crystal  case  theory  remark  saddle-point energy with respect to the gaseous reactant [eV]
reaction chd* → cyclo[CH2CHCHCHCHCH]* + H* on Ru(0001) precovered with 2.5 acac per nm²  1.59 nm² cell, acac: acetylacetonate, chd: 1,3-cyclohexadiene  RPBE//rev-vdW-DF2  any barrier to entering the layer is left out  0.68
reaction Rh(C2H4)2(Cp)* → Rh(cyclo[CCHCHCHCH])(C2H4)2* + H* on Rh(211) precovered with 11.2 H per nm²  simulation cell of 1.78 nm² in the surface plane  r2SCAN+rVV10//rev-vdW-DF2  the same calculation in rev-vdW-DF2 missed its lab check on clean surfaces' barriers; the slab's lower magnetic state isn't used  -2.19
HCOOH* → HCO* + OH* on Mo(110) precovered with 10.7 O atoms/nm²  simulation cell of 1.12 nm² in the surface plane  optB88-vdW//rev-vdW-DF2  the same calculation in rev-vdW-DF2 missed its lab check on clean surfaces' barriers; the layer has a lower arrangement that the search missed; the barrier may be far too high, as the path may not begin at the reactant's lowest pose; counts from the reactant's rearranged layer; the top may be too high, as its layer is in a higher form than the reactant's; any barrier to entering the layer is left out  -0.65